DFT results

The reaction B-N + CH3OH → B-OCH3 + H-N of one molecule with one B-N bond in Si$_{28}$B$_{24}$N$_{54}$C$_{8}$H$_{10}$ model of amorphous SiBCN with 8 at.% hydrogen (at one 1.43 Å bond picked as typical, with the attacked B bonded to 2 N and 1 C, and the leaving N to 2 B and 1 Si at angles of 107° and 120° to the bond, with the molecule beside it, before it reacts) was studied in r2SCAN+rVV10 (remark: the glass is a bond-switching model), where its net Bader charge of the boron atom under attack equals 2.12 e, its leaving N Bader charge equals -2.24 e, its Bader charge of the molecule-derived O equals -1.18 e and its net atomic charge of the transferred H from Bader analysis equals 0.61 e.

Within r2SCAN+rVV10, the reaction B-O + HCl → B-Cl + H-O of one molecule with one B-O bond in Si$_{30}$B$_{8}$O$_{72}$ model of borosilicate glass with four B for every 15 Si (at one 1.37 Å bond picked as typical, with the attacked B bonded to 3 O, and the leaving O to 1 B and 1 Si at an angle of 131° to the bond, before the molecule comes) (remark: the glass is a bond-switching model) is found to have a net Bader charge of the boron atom under attack of 2.43 e and a leaving O Bader charge of -1.62 e.